Compound  Space group  Case  Theory  Remark  Result
AgCrTe$_{2}$  #8  -  rMS-RPBEl  not the ground state; doubtful: it includes the strain energy of another functional's geometry  formation energy -0.2 eV/atom
W2Mo2Ni  P1  -0.75% biaxial strain in the (001) plane  r2SCAN  -  lattice constant a 3.180 Å; lattice constant b 5.131 Å; lattice constant c 5.049 Å; density 13.81 g/cm³; mean distance to the nearest neighbour 2.644 Å; shortest distance from W to its first shell of neighbours 2.639 Å
AuNiSn$_{4}$  #119  -  BEEF-vdW  -  formation energy 0.0 eV/atom
Pb3ZnS2Se2  P3m1  -  HSE06@PBE  -  calculated band gap 1.6 eV
InGaS$_{3}$  #169  ε$_{biax}$ = +1% in the (0001) plane  PET-OMAD-S (machine-learned potential)  -  volume 24 Å³/atom
PbTi2HfO6  Fm-3m  at 8 GPa  rMS-RPBEl  doubtful  magnetic moment 0.2 μB/atom
Ti4ReSe8  C2/m  -  PET-OMat-S (machine-learned potential)  -  formation energy -0.9 eV/atom
copper indium ditelluride (CuInTe$_{2}$)  #31  biaxially strained by +3% in the (001) plane, cell otherwise fixed  r2SCAN  -  energy relative to the unstrained cell 16.26 meV/atom; mean in-plane stress, positive in tension 2.652 GPa
Y$_{3}$FeIn  #221  -  PET-OMat-S (machine-learned potential)  -  volume 27 Å³/atom
Al$_{2}$GaP$_{2}$As  #107  ε$_{biax}$ = +1% in the (110) plane  r2SCAN  -  strain normal to the (110) plane -0.635 %
RbKMgSnTe$_{4}$  #93  -  revTPSS  doubtful: it includes the strain energy of another functional's geometry  energy relative to the I222 order 60.04 meV/atom
Mo2V2C3  R3m  at 16 GPa  PBEsol+DMFT  -  largest lasting moment of a d shell in the paramagnet 0.177 μB; largest instantaneous moment of a d shell 1.743 μB; mass enhancement of the quasiparticles 1.163